DFT (LDA) run on indium sulphide in Cm, no. 8, 2D sheet, 2 layers (remark: doubtful) finished: electron affinity (EA) = 5.38 eV
DFT (PBEsol) run on NbHf2VC4 in C2/m, no. 12 finished: shortest interatomic distance = 2.160 angstrom
DFT (r2SCAN) run on GaCoY in P31m, no. 157, Al atom occupying a Ga lattice site, 1 in 9 (remark: doubtful: the cells may differ in a second way, such as a distortion that only some of them made, so their differences needn't come from the stated change) finished: near-Fermi-level density of states (DOS, window half-width ≈ 0.4 eV) = 0.758 states/eV per atom
DFT (PBEsol) run on Ag3Ba5 in P63/mcm, no. 193, La atom occupying a Ba lattice site (14-fold site), 1 in 20 finished: ΔE_sub = 0.20 eV